Hf-site Ga near the a-HfO2/a-In3GaZn2O8 interface, interface 1, depth 1.9 Å into a-HfO2, 8 oxygen neighbors by DFT-HSE06 (remark: one site in one model) => integrated spin density in charge state -1 0.00 Bohr magnetons, Ga–O bond length, the shortest bond of the Ga atom, in charge state -1 1.857 Å, atomic charge of Ga in the intrinsic atomic orbital basis, charge state -1 1.00 e
Ta4N5 [I4/m, No. 87], Ge_i migration by DFT-r2SCAN => Bader charge of Ge in the lowest-energy configuration 1.92 e, μ(Ge) in the lowest-energy state 0 Bohr magnetons, ground-state relaxation volume 7.1 Å³, nearest germanium-nitrogen separation in the lowest-energy state 2.04 Å
O-site N near the a-HfO2/a-InGaZn4O7 interface, depth in a-InGaZn4O7 = 2.7 Å, relative to interface 1 by HISS (remark: one site in one model; includes a wider rearrangement of the stack; an unsure charge correction; its depth differs with its charge; the same calculation in HSE06 missed its lab check) => defect level (+5/+4) above EV of a-InGaZn4O7 1.95 eV
wurtzite GaN [P63mc, No. 186], substitutional Cl on the N site (Cl_N), charge state +2 by HSE06 (partly with r²SCAN force constants) + T-matrix (remark: not checked against measurements; the defect's scattering is probably a little low; a charged defect's resonance can depend on the cell's size) => lowest resonant phonon-scattering frequency, sharp or broad, from the scattering phase shifts 3.3 THz
amorphous Ga2O3, O atom (bonded to 3 Ga; 3.06 Å from the defect) at an O vacancy holding one H (charge -1; as H on metal; the missing O was bonded to 3 Ga; nearest metals Ga at 1.4 Å, Ga at 1.7 Å, Ga at 2.1 Å, Ga at 3.1 Å and Ga at 3.5 Å) by LAK on r²SCAN geometries (remark: such values missed their lab check; a learned potential made the glass; metals trap two of the electrons) => C_Q(¹⁷O) 4.98 MHz
isolated W atom dissolved in borosilicate glass (B/Si = 4/15), total charge 0, sample mean over the set of cells by HSE06 on r²SCAN geometries (remark: not checked against measurements; the glass is a bond-switching model; a saddle is unconfirmed) => migration barrier over 10 Å from the lowest-energy site 3.71 eV
V_O near the interfaces of SiO2 on the two polar faces of 4H-SiC, 3.5 Å into the amorphous SiO2 from interface 1, the Si face, (0001), of 4H-SiC against SiO2, total charge 0, reaction: Si-Si + a free H atom → Si• + H-Si, or a bridge of H by DFT-r2SCAN (remark: one path at one site in one model; the products have a lower arrangement; not checked against measurements) => final-state energy vs. neutral site plus a gas-phase H atom -1.80 eV
Al,Cl-codoped t-ZrO2 (P42/nmc) with 6.25% Al on the cation sublattice and 3.12% Cl on the anion sublattice, cell and ions relaxed to zero stress, single Zr30Al2O62Cl2 SQS cell by DFT-HSE06 (remark: not checked against measurements; the tetragonal cell is distorted, and is tetragonal only on average) => calculated electronic band gap (counting any defect levels) 5.65 eV
(101)-oriented alpha-cristobalite SiO2 with 4.9 Q3 Si-OH surface sites per nm², band of the O-H stretch of weakly hydrogen-bonded OH bonded to Si (one mode per cell) at the reacting site after the step O-SiMe3* + SiH2Cl2 → O-SiH2Cl* + SiMe3Cl (earlier: SiMe3(NMe2) binds at O-H and loses NMe2 as HNMe2), cell area 1.6 nm² by r²SCAN+rVV10 (remark: the product may have lower forms) => average length of the stretching bonds 0.965 Å, Cartesian IFC between the bonded atoms in the bond direction 47.9 eV/Å², HB length (H...Cl) 2.54 Å
β-Si3N4 [P63/m], interstitial Ir, charge +2, spin 1/2, about Ci symmetry, nucleus: Si with 4 N at 1.71 to 1.78 Å, 2.8 Å from the atom with the most spin, mean of 2 alike by PBEsol on HSE06 geometries => Voronoi spin population of the atom 0.000 electrons
Si–O bond cleavage in SiF3-OSi(OH)3 (a cluster model of SiO2) by HF in aqueous solution, 1 further explicit water, etchant at 1 mol/L, associative path by r²SCAN-D4/SMD//B3LYP-D4 (remark: this method missed its lab check; no saddle was found, so a constrained structure stands in for it) => Gibbs energy ΔG of the Si–O bond-breaking transition state TS3 at 25 °C referenced to infinitely separated reactants 33.8 kJ/mol
Ta3N5 with an amorphous structure, reaction Ta-N + H2S → Ta-SH + H-N of one molecule with one Ta-N bond, transition state, at a typical 2.09 Å Ta–N bond, attacked Ta bonded to 5 N, leaving N to 4 Ta at 97°, 99° and 148° to the bond by r²SCAN+rVV10 (remark: a learned potential made the glass; other bonds change too; the attacked bond doesn't fully break) => imaginary vibrational frequency with the remaining glass atoms frozen 214 cm^-1, Ta–N distance (attacked atom to leaving atom) 2.22 Å, separation between the Ta under attack and the incoming molecule's S 2.93 Å, separation of the migrating hydrogen from the molecule-derived sulfur 1.85 Å, distance between the leaving N and the transferred H 1.09 Å
gaseous Cu(acac)(py), name: (acetylacetonato)(pyridine)copper by r²SCAN-D4//ωB97X-D3(BJ) (remark: not checked against measurements; the double hybrid and the other functionals disagree) => ionisation energy (vertical) 6.39 eV, IE_ad 6.03 eV
interstitial O near the a-SiO2/a-InGaZnO4 interface in structure model 2, on the a-InGaZnO4 side, 5.2 Å from interface 2, bonds: 1 O at charge +2, 1 Si and 2 Zn at charge -2, Fermi level at the valence band maximum of a-InGaZnO4, chemical potential from O2 molecules by DFT-r2SCAN (remark: one site in one model; the defect moves or rebonds away from this site; not checked against measurements) => formation energy for a defect charge of 0 1.07 eV
a-InGaO (In:Ga = 3:1), In atom (bonded to 5 O at 2.12 to 2.22 Å) (the higher in coupling of 2 such), pristine, quenched model 8 by r²SCAN with semicore states (remark: such values missed their lab check, which had only other elements; a learned potential made the glass) => ¹¹⁵In quadrupole coupling C_Q (eQV_zz/h) -141 MHz
a-In–Ga–Zn–O with cation ratio In:Ga:Zn = 10:1:1, metal atom (of those within 4 Å) whose 1s level changes most at interstitial H (charge +1) by LAK ΔSCF on r²SCAN geometries (remark: not checked against measurements; a learned potential made the glass; without the cell's charged background, about 0.2 eV higher per unit of positive charge; some sites aren't minima in HSE06; some sites include a lasting rearrangement of the glass) => avg. ΔBE(In 3d) (22 In sites, vs. mean In BE of the defect-free film) 0.09 eV, ΔEB(In 3d) relative to the In average in the defect-free film (minimum of 22 In sites) -0.37 eV, maximum ΔEB(In 3d) over 22 In-occupied sites, referenced to the mean for In in the defect-free film 0.59 eV, average In 3d chemical shift for indium bonded to 5 O (8 sites, relative to the mean indium binding energy in the defect-free film) 0.18 eV, average In 3d chemical shift for indium bonded to 6 O (13 sites, relative to the mean indium binding energy in the defect-free film) 0.03 eV